First-principles data

- tetragonal Ga3BN2P2 (P-4m2): BEEF-vdW heat of formation -0.25 eV/atom
- monoclinic ordered Ga1.5Al0.5Se0.5Te0.5S2 (Cm): HSE06 calculated bandgap energy 0.52 eV
- rhombohedral Sr3Be3SbAs2H3 (R3): GW (G0W0 from r2SCAN) calculated bandgap energy 2.43 eV
- cubic ZrNbRu2 (Fm-3m): AM05 heat of formation -0.38 eV/atom
- monoclinic CsHF (C2/m), +1.5% uniaxial strain along [100]: vdW-DF3-opt1 elastic strain energy 0.565 meV/atom, uniaxial stress (+ tensile, − compressive) 0.591 GPa
- trigonal ordered Ga0.5Al2.5N2P (P3m1): PBEsol softest optical mode frequency at q = 0 (negative if unstable) 60.54 1/cm
- Ge3S2Se2Te2 (P3m1): rVV10 heat of formation -0.09 eV/atom
- orthorhombic SrAuZn2Ga (Imm2), on the lattice of SrCuZn2Ga: r2SCAN+SOC density of electronic states g(E) within roughly 0.2 eV on either side of the Fermi level 0.432 states/eV per atom
- NaO2F2 (C2/m): WC calculated bandgap energy 0.00 eV
- monoclinic Ga2AlB3N2P4 (Cm), +1.5% biaxial strain in the (001) plane, other dimensions held: r2SCANh calculated bandgap energy 0.98 eV
- Au2CuSn (R3m), -1.5% biaxial strain in the (10-10) plane: r2SCAN+D3(BJ)-ATM V/N 18.7 Å³ per atom
- trigonal ordered Rb0.5K1.5NaSb (P3m1): LDA electron effective mass 0.12 m_0
- orthorhombic ordered GaAs0.25Sb0.75 (Pmm2): PET-MAD-S 1.6 (machine-learned potential) V/N 27.3 Å³ per atom
- tetragonal LaIrSiP (P4/nmm): PBEsol softest optical mode frequency at q = 0 (negative if unstable) 71.07 1/cm, 300 K lattice-scattering resistivity in the basal plane 39.52 μΩ-cm, phonon-induced electrical resistivity in the c direction at 300 K 30.33 μΩ-cm, electron-phonon coupling constant λ 0.392, electron mean free path (EMFP) at 300 K 6.260 nm
- rhombohedral Ti2PtNiGe2 (R3m), +2% uniaxial strain along [0001], other dimensions held: DD-r2SCANH calculated bandgap energy 1.02 eV
- Ba3CaFe2O9 (P-3m1): PBEsol (remark: not the ground state; doubtful: the gap is so narrow that the bands may be inverted) electron effective mass 0.88 m_0
- monoclinic TiVTa2C4 (P2/m): HSE06 V/N 10.2 Å³ per atom
- RuAuBi2O6 (R3): r2SCAN (remark: doubtful) V/N 14.2 Å³ per atom
- tetragonal AgHg2GaSe4 (I-42m): PET-OMat-S+D3(BJ) (machine-learned potential) elastic stiffness coefficient c44 20.83 GPa, νH 0.376, vL (polycrystal) 3.210 km s⁻¹, polycrystalline transverse sound velocity 1.433 km s⁻¹, elastic Debye temperature θD 160.3 K
- Cu8Co (I4/mmm), on the lattice of Cu8Al: HSE06 magnetization M 0.21 μ_B/atom
- cubic TiTaMnNi (F-43m), +1% biaxial strain in the (001) plane: r2SCAN density of electronic states g(E) within roughly 0.2 eV on either side of the Fermi level 1.104 states/eV per atom, average Fermi velocity 2.793 10⁵ m/s, elastic strain energy 2.290 meV/atom, avg. in-plane stress (+ = tension) 2.653 GPa
- tetragonal PdCu2 (I4/mmm): r2SCAN+rVV10 V/N 12.5 Å³ per atom
- rhombohedral Ga5PBi3Sb (R3m): PBEsol density of electronic states g(E) within roughly 0.2 eV on either side of the Fermi level 0.119 states/eV per atom
- tetragonal Y2NiMg (P4/mmm): PBEsol+DMFT maximum long-time d-shell magnetic moment in the paramagnetic phase 0.074 Bohr magnetons, largest instantaneous d-shell magnetic moment 1.026 Bohr magnetons, quasi-particle mass in units of the bare band mass 1.096
- tetragonal ordered FeAl0.25Ga0.75Ge (I4mm): SevenNet-l3i5 (machine-learned potential) GH 35.82 GPa, Young's modulus (Voigt–Reuss–Hill average) 96.74 GPa, highest Γ-point phonon frequency of the simulation cell 265.2 1/cm, alloy formation enthalpy from the P4/nmm parent compounds FeAlGe and FeGaGe -0.602 meV/atom, νH 0.350, vL (polycrystal) 4.689 km s⁻¹
- Ga4Al2P5Sb (P3m1): HSE06 elastic stiffness coefficient c13 35.20 GPa, elastic stiffness coefficient c33 181.4 GPa, elastic stiffness coefficient c44 39.11 GPa, νH 0.246, empirically predicted hardness HV 7.370 GPa, vL (polycrystal) 6.117 km s⁻¹
- tetragonal BaYAu2 (P4/mmm): HSE06 (remark: doubtful) density of electronic states g(E) within roughly 0.2 eV on either side of the Fermi level 0.643 states/eV per atom
- tetragonal InGa2PAs2 (I-4m2): PBEsol V/N 23.5 Å³ per atom
- orthorhombic Sc2TiN2 (Immm): PET-OMat-S (machine-learned potential) GH 86.38 GPa, Young's modulus (Voigt–Reuss–Hill average) 218.2 GPa, νH 0.263, vL (polycrystal) 8.005 km s⁻¹, polycrystalline transverse sound velocity 4.540 km s⁻¹, elastic Debye temperature θD 636.9 K
- TaNbRu (I4mm): HSE06 density of electronic states g(E) within roughly 0.2 eV on either side of the Fermi level 0.560 states/eV per atom, average Fermi velocity 5.069 10⁵ m/s
- monoclinic PtAg2Cu3 (P2/m): HISS V/N 14.4 Å³ per atom
- monoclinic ordered Al1.5Ga0.5SSe2 (Cm): r2SCAN V/N 27.4 Å³ per atom